Calculations on C5H10N2Se2 (space group C2/c, #15) with rVV10 (remark: without LO-TO splitting) yield a highest Γ-point phonon frequency of 3056 cm^-1.
Calculations on Ti4CoAu3 (space group P4/mmm, #123) with PBEsol+DMFT yield a maximum long-time d-shell magnetic moment in the paramagnetic phase of 0.619 μ_B, a largest instantaneous d-shell magnetic moment of 1.721 μ_B and an effective mass enhancement of 1.534.
Calculations on V2ZnO (space group Cmcm, #63) (using the Ti2ZnO cell parameters) with DFT (r2SCAN) yield a nearest-neighbor distance averaged over all atoms of 2.167 Å and a mean first-shell distance at the V site of 2.112 Å.
With HSE06+D3, we obtain for SeBr3 (space group Cm) (at 1 GPa) a computed bandgap of 2.32 eV.
Calculations on FeNb2Ga2 (space group P4/mbm, #127) with r²SCAN+SOC yield a DOS within ~0.2 eV of E_F of 0.445 states/eV per atom, a max. atomic spin moment m_s of 2.856 μ_B and a maximum absolute local orbital moment of 0.083 μ_B.
With PET-OMat-S (machine-learned potential), we obtain for HfWSiGe (space group P21/m) (remark: doubtful: it relaxed to a cell whose proportions differ from the given one's by over 8%) an enthalpy of formation of -0.22 eV per atom.
Calculations on Nb4Ru2NiAl9 (space group P4mm, #99) with DFT (PBEsol) yield an incompressibility of 156 GPa.
Calculations on CSe2 (space group P4_2/mnm, #136) (at 2 GPa) with r²SCAN+D3(BJ) yield a volume per atom of 25.2 Å³ per atom.